Calculated properties

formula	space group	system	method	result
TiV2MoO10	P4	-	DFT-r2SCAN	lattice parameter a 6.589 angstrom; lattice parameter c 4.128 angstrom
Nb3Ta3AsP5	P1, #1	Ti atom occupying a Ta lattice site (Ti_Ta) (next to 4 As and 2 P), 1 of 12 replaced	BEEF-vdW	substitution energy -0.49 eV